Calculations on the reaction Mo(NtBu)2(NMe2)2 → Mo(NtBu)2(NMe2)* + NMe2* (Mo(NtBu)2(NMe2)2 = bis(tert-butylimido)bis(dimethylamido)molybdenum) at a full inhibitor layer of bis(dimethylamino)dimethylsilane (bound by SiMe2(NMe2)2 → SiC4H12N* + C2H6N*; 1.3 per nm²) on bare W(110) (1.48 nm² cell) with rev-vdW-DF2//r²SCAN+rVV10 (remark: not checked against measurements; the inhibitors move aside, over an unknown barrier) yield a transition-state energy relative to the separated reactants of 2.82 eV, an activation barrier from the adsorbed state of 3.47 eV and an E_TS(inhibited) − E_TS(uninhibited), each at its best site of 7.57 eV.
With LDA + Kubo-Greenwood on PBEsol geometries, we obtain for randomly located scandium vacancy defects (V_Sc) in scandium trialuminide (Al3Sc) [Pm-3m] (23% of Sc sites, equivalent to 5.8 per 100 total lattice sites, no thermal vibrations, isotropic average) (remark: not checked against measurements) a residual (zero-temperature) resistivity of 60.0 micro-ohm cm and a ρ_res/c (c = defect concentration) of 10 μΩ cm per % of sites.
Calculations on the gas-phase protolysis SiCl(CH3)3 + HCOOH → Si(CH3)3(OCHO) + HCl with ωB97M-V//ωB97X-D3(BJ) yield a Δ_rH(298 K) of 4.4 kJ/mol, a Δ_rG(100 °C, 1 bar) of 10.2 kJ/mol, a Δ_rG(200 °C, 1 bar) of 11.9 kJ/mol, a Δ_rG(300 °C, 1 bar) of 13.5 kJ/mol and a Δ_rG(400 °C, 1 bar) of 15.1 kJ/mol.
Calculations on the reaction N-H* + MoO2Br2 → N-MoO2Br* + HBr at a full inhibitor layer of acetic acid (bound by AcOH + NH2* → C2H3O2* + NH3; 4.3 per nm²) on amorphous Si3N4 with surface densities of 4.3 NH2 and 4.3 NH per nm² (1.16 nm² supercell) with r²SCAN+rVV10 (remark: one patch of a glass that a learned potential made; the slab has a lower form) yield an interatomic distance between the reacting hydrogen and bromine atoms at the transition state of 1.59 Å, an interatomic distance between the reacting molybdenum and nitrogen atoms at the transition state of 1.97 Å, an interatomic distance between the reacting nitrogen and hydrogen atoms at the transition state of 1.50 Å and an interatomic distance between the reacting molybdenum and bromine atoms at the transition state of 3.01 Å.
Calculations on the aqueous cleavage of the Sn-O bond of Sn(OH)3-OGa(OH)2(H2O) (a cluster model of an oxide of In, Ga, Zn or Sn, such as IGZO or ITO) by water (hydrolytic cleavage in neat water with 3 additional explicit waters) with ωB97M-V/C-PCM//B3LYP-D4 (remark: this method missed its lab check; the change with temperature is unreliable; the metal has fewer neighbors than in many solids, so may react far more easily than its film; the metal may hold too few waters; ωB97M-V's barriers on metals are below measured ones; forms with a further bridge, which can be much lower, were left out) yield a log10 of the pseudo-first-order Eyring rate constant per bond in s⁻¹ at 80 °C in pure water of 6.3 and a log10 of the pseudo-first-order Eyring rate constant per bond in s⁻¹ at 160 °C in pure water of 7.4.
With HSE06 + one-dimensional multiphonon theory, we obtain for N replacing O in IGZO (InGaZnO4) [P2/m] (cations ordered, O site, first shell of 2 Ga + 2 Zn with mean distance 2.03 Å, m_tot = 2 μB at q = +1 and 1 μB at q = 0, metastable (not lowest-energy) state at q = +1) (remark: one charge is never the lowest (negative U); from an extrapolated curve; near or past the s-wave limit, so it only shows fast capture; such values missed their lab check badly, and real capture can be far faster) a direct multiphonon hole capture cross-section at 300 K, charge state 0 of 2.2e-15 cm², a direct multiphonon hole capture cross-section at 150 K, charge state 0 of 2e-15 cm², a direct multiphonon hole capture cross-section at 450 K, charge state 0 of 2.4e-15 cm², a direct multiphonon hole capture coefficient at 300 K for the defect in charge state 0 of 1.8e-08 cm³/s and an E_a of the hole-capture cross-section σ_p(T) around 300 K (initial charge state q = 0) of 0.01 eV.
Calculations on a free pair of neutral neon and bromine atoms (lowest state found, referenced to the free atoms) with scalar-relativistic r²SCAN (remark: not checked against measurements) yield an E_int at R = 1.6 Å of 5.825 eV, an E_int at R = 1.8 Å of 2.763 eV, an E_int at R = 2 Å of 1.262 eV, an E_int at R = 2.2 Å of 0.551 eV, an E_int at R = 2.4 Å of 0.224 eV and an E_int at R = 2.6 Å of 0.079 eV.
Calculations on the reaction MoO2Cl* → MoO2* + Cl* (further dissociation; following MoO2Cl2 → MoO2Cl* + Cl*; the grafted Mo is bonded to two O of the surface) on wurtzite-structured ZnO(10-10) with no adsorbates (1.34 nm² surface cell) with transition-state theory on HSE06-D3(BJ)//r²SCAN+rVV10 (remark: not checked against measurements) yield a log10 of the rate constant in s⁻¹ at 100 °C of 9.1, a log10 of the rate constant in s⁻¹ at 200 °C of 10.0, a log10 of the rate constant in s⁻¹ at 300 °C of 10.6 and a log10 of the rate constant in s⁻¹ at 400 °C of 11.0.
Calculations on the gas-phase dissociative electron attachment e⁻ + SiMe2I → SiMeI⁻ + CH3 with ωB97M-V//ωB97X-D3(BJ) (remark: not checked against measurements) yield a thermochemical onset at 0 K of 1.22 eV.
With r²SCAN+rVV10, we obtain for Mn_2 on the (101) face of α-cristobalite SiO2, single silanol number 4.9 OH/nm² (most favorable stacked or standing-up configuration) (remark: the heaped form may be barely stable, or a saddle; its magnetic state differs between methods) a shortest intracluster Mn–Mn distance of 2.56 Å, a shortest distance to a surface O atom of 2.21 Å, an overall charge state of the cluster from Bader charge analysis of 0.14 e, a total Hirshfeld spin moment of the cluster of 9.7 Bohr magnetons and a cluster/support interaction energy with the isolated cluster kept at its adsorbed geometry (positive for attraction) of 0.45 eV.
With r²SCAN (VASP), we obtain for Bi on Si's site at the intrinsic stacking fault on (111) in SiC [F-43m] (charge +1, relative to its site in the bulk on the polar fault's lower-energy side) (remark: not checked against measurements; uncertain by about 0.01 eV from the potential step across the fault) a relative energy of the site with local hexagonal stacking 0.3 Å from the fault midplane on the cation-face side of 0.113 eV, a site energy at 2.2 Å from the fault center toward the anion face (hexagonal stacking) of 0.186 eV, a relative energy of the site with local cubic stacking 2.8 Å from the fault midplane on the cation-face side of 0.060 eV, an E_site (cubic stacking, 4.7 Å from the fault midplane toward the anion face) of 0.257 eV and an E_site (cubic stacking, 12.3 Å from the fault midplane toward the anion face) of 0.245 eV.
Calculations on the gas-phase dissociative ionization e⁻ + GaH(OEt) → Ga(OEt)⁺ + H + 2 e⁻ with PBE0-D3(BJ)//ωB97X-D3(BJ) (remark: not checked against measurements) yield a thermochemical onset at 0 K of 9.75 eV.